DFT results

With DFT (r2SCAN), we obtain for 1/6[112̄](111) slip in germanium [Fd3̄m] (slip between the narrowly spaced planes (glide set), 10×10²⁰ conduction electrons per cubic centimetre) a magnitude of the slip displacement vector of 2.318 Å.

Calculations on 1/3[21̄1̄0](0001) slip in scandium [P6₃/mmc] with DFT (r2SCAN) yield a magnitude of the slip displacement vector of 3.329 Å.

With DFT (r2SCAN), we obtain for 1/6[112̄](111) slip in zinc telluride [F4̄3m] (glide set, εzz = −3% with z normal to the slip plane, energies as enthalpies at the resulting constant σzz) a magnitude of the slip displacement vector of 2.496 Å.

With DFT (r2SCAN), we obtain for 1/2[11̄1](110) slip in vanadium [Im3̄m] (εzz = −3% (z ∥ plane normal), enthalpy at the corresponding fixed σzz) a magnitude of the slip displacement vector of 2.583 Å.

With DFT (r2SCAN), we obtain for 1/3[11̄00](0001) slip in indium(III) nitride [P6₃mc] (glide set, εzz = −3% with z normal to the slip plane, energies as enthalpies at the resulting constant σzz) a magnitude of the slip displacement vector of 2.048 Å.

With DFT (r2SCAN), we obtain for 1/6[112̄](111) slip in metallic rhodium [Fm3̄m] (εzz = +3% (z ∥ plane normal), enthalpy at the corresponding fixed σzz) a magnitude of the slip displacement vector of 1.552 Å.

With DFT (r2SCAN), we obtain for slip by [010] on (001) in Ga2O3 [C2/m] (between atomic planes 0.72 Å apart, axes b < c < a) a magnitude of the slip displacement vector of 3.040 Å.

Calculations on glide by [001] on the (110) slip plane of nickel monoaluminide [Pm3̄m] (ε∥ = +2% (biaxial, in-plane, tension positive)) with DFT (r2SCAN) yield a magnitude of the slip displacement vector of 2.921 Å.

Calculations on glide by [010] on the (001) slip plane of cobalt monosilicide [P2₁3] (interplanar spacing 1.28 Å at the slip plane) with DFT (r2SCAN) yield a magnitude of the slip displacement vector of 4.383 Å.

Calculations on 1/3[11̄00](0001) slip in cadmium metal [P6₃/mmc] with DFT (r2SCAN) yield a magnitude of the slip displacement vector of 1.710 Å.

With DFT (r2SCAN), we obtain for slip by [010] on (001) in TaAl3 [I4/mmm] (between atomic planes 2.13 Å apart) a magnitude of the slip displacement vector of 3.835 Å.

With DFT (r2SCAN), we obtain for 1/2[110](001) slip in gallium(III) arsenide [F4̄3m] (interplanar spacing 1.42 Å at the slip plane) a magnitude of the slip displacement vector of 4.008 Å.

Calculations on slip by [001] on (010) in Cu3Ge [Pmmn] (between atomic planes 2.08 Å apart, axes b < c < a) with DFT (r2SCAN) yield a magnitude of the slip displacement vector of 4.530 Å.

Calculations on 1/3[21̄1̄0](0001) slip in silicon carbide [P6₃mc] (4H polytype, shuffle set, 3% out-of-plane compressive strain, generalized stacking fault enthalpy at that constant normal stress) with DFT (r2SCAN) yield a magnitude of the slip displacement vector of 3.078 Å.

Calculations on 1/2[11̄0](110) slip in titanium monocarbide [Fm3̄m] (ε∥ = +2% (biaxial, in-plane, tension positive)) with DFT (r2SCAN) yield a magnitude of the slip displacement vector of 3.121 Å.

With DFT (r2SCAN), we obtain for 1/6[112̄](111) slip in zinc(II) sulfide [F4̄3m] (twinning GSFE path, glide set, starting from a crystal with an intrinsic stacking fault on the adjacent plane) a magnitude of the slip displacement vector of 2.201 Å.